Crystal  Symmetry  Case  Functional  Remark  Result
SiCl2I2 adsorbed on the Si-terminated CoSi2(111) surface  -  -  detailed balance with unit sticking on r2SCAN+rVV10//rev-vdW-DF2  the same calculation in rev-vdW-DF2 missed its lab check on binding energies  log₁₀ of the desorption rate coefficient in s⁻¹ at 200 °C 11.7; log₁₀ of the desorption rate coefficient in s⁻¹ at 300 °C 12.6; log₁₀ of the desorption rate coefficient in s⁻¹ at 400 °C 13.2
Hf0.5Zr0.5O2/SiO2/(001) Si heterostructure  -  Si atom (bonded to 4 O at 1.60 to 1.65 Å; 2.5 Å into the amorphous SiO2 from the Si/SiO2 interface at the channel's lower face) in a stack  DFT-HSE06  one small model of the interface  q_IAO(Si) in the ground state 1.80 e
bare Cu(100)  -  Cl atom (bonded to 4 Cu of the surface) of reacted MoO2Cl2 (split into ClMoO2 (on Cu) and Cl (on Cu)), coverage 0.99 per nm²  r2SCAN ΔSCF on r2SCAN+rVV10 geometries  its lab check passed, but had no case like this; other products may be lower  Cl 2p3/2 binding energy (referenced to the Fermi level, calibrated to one measured line) 198.72 eV
the aqueous cleavage of the Si-F bond of Si(OSiH3)3-F (a cluster model of fluorinated SiO2) by water (helped by H3PO4)  -  3 further explicit waters, etchant at 1 mol/L, associative path  r2SCAN-D4/SMD//B3LYP-D4  this method missed its lab check; the change with temperature is unreliable  log10 of the pseudo-first-order Eyring rate constant per bond in s⁻¹ at 80 °C and 1 mol/L etchant 1.7; log10 of the pseudo-first-order Eyring rate constant per bond in s⁻¹ at 160 °C and 1 mol/L etchant 1.7
InGaZnO4 (amorphous, low density, 4.75 g/cm³)  -  O atom (bonded to 2 In and 1 Zn; 3.50 Å from the defect) at interstitial H (charge -1; as a hydroxyl; nearest metals Zn at 2.4 Å, In at 2.6 Å, In at 2.6 Å, In at 2.9 Å and Zn at 3.2 Å)  HSE06 on r2SCAN geometries  such values missed their lab check; a learned potential made the glass; it may ionize in a larger cell; metals trap two of the electrons, and in HSE06 such forms are almost never as stable as charge +1  nuclear quadrupole coupling constant C_Q of ¹⁷O 3.78 MHz
In2 cluster on Mo(110)  -  lowest flat-lying form  r2SCAN+rVV10  -  minimum intra-cluster In-In bond length 2.97 angstrom; shortest interatomic distance to Mo in the surface 2.77 angstrom; Q_Bader of the cluster -0.03 e; Hirshfeld net spin population N↑ − N↓ of the cluster 0.0 Bohr magnetons; cluster/support interaction energy with the isolated cluster kept at its adsorbed geometry (positive for attraction) 5.52 eV
O vacancy holding one H in amorphous In-Zn oxide (In:Zn = 1:1)  -  charge 0, with H bonded to Zn at 1.64 Å, In at 1.91 Å, and 2.90 Å from the nearest O  DFT-r2SCAN  a learned potential made the glass  QTAIM charge of H -0.43 e
surface-hydroxylated (111)-oriented MgO with 13.1 OH/nm² in bridging positions, modified by adsorption of 2.2 HF/nm²  -  reaction HF(g) → HF(surface, split or whole), 0.92 nm² cell  r2SCAN+rVV10  not checked against measurements; a rebuilt layer, which a real surface needn't reach  avg. reaction energy, zero to current coverage -1.54 eV; interval-averaged reaction energy (coverage from 1.1/nm² to the current coverage) -1.53 eV
gaseous NiBr2  -  name: nickel dibromide  ωB97M-V//ωB97X-D3(BJ)  not checked against measurements; a ground state's spin is unsure; spin-contaminated  adiabatic IE with rearrangement upon ionization 10.57 eV
gas-phase reaction Ga(CH3)3 + HCOOH → Ga(HCOO)(CH3)2 + CH4  -  -  ωB97X-D3(BJ)  -  ΔrS(298 K, 1 bar) -41.2 J/(mol K); change in zero-point energy on reaction 1.0 kJ/mol
one NO molecule on free-standing monolayer h-BN with a triangular nine-atom hole (six B and three N) whose 9 rim atoms each carry one H  -  -  r2SCAN+rVV10  -  ZPE corr. at the pass-through TS vs. free gas 0.018 eV
interstitial C at the coincidence interface of NiAl(110) with Ru(0001)  -  one solute atom per 0.93 nm², matched at 8:15 surface cells, rotated by 30°, Ru strained by -0.2% and -2.2%  RPBE  not checked against measurements; an idealized interface, with no sites tried inside the Ru  segregation energy for the energetically preferred site, interstitial solute in bulk NiAl as reference (negative = stable segregation) -2.21 eV
adsorption system of HCOOH on hydroxylated ZrO2(-111) (monoclinic phase), 4.5 bridging OH nm^-2  -  coverage 0.75 per nm², intact  r2SCAN+rVV10  at best metastable, as a reacted form is lower in r2SCAN+rVV10; a bond of the surface opens  adsorbate charge state from Bader charge analysis (net charge, electron gain negative) -0.18 e; change in vacuum level on adsorption 0.20 eV
the reaction TiCp(NH)Cl2* → Ti(HCl)CpNCl* on N/Ti-terminated TiN(100)  -  -  optB88-vdW//rev-vdW-DF2  this method puts whole depositions too far uphill  reaction energy at infinite separation of the adsorbed species 2.70 eV
bulk CoCl2  R-3m  etch reaction CoCl2(s) + CH3OH(g) → CoCl(OCH3)(g) + HCl(g)  RPBE//r2SCAN+rVV10  only r2SCAN+rVV10 has a lab check's verdict  ΔE_overall per atom removed 1.37 eV
gas-phase reaction Ca(NEt2)2 → Ca(NHEt)(NEt2) + C2H4  -  -  PBE0-D3(BJ)  not checked against measurements  enthalpy change of the reaction at 298 K 99.7 kJ/mol; ΔS_rxn at 298 K and 1 bar 170 J/(mol K)